cubic barium difluoride (Fm-3m, No. 225), starting from the C2/m structure | PBEsol | energy relative to the fluorite structure 0.000 meV/atom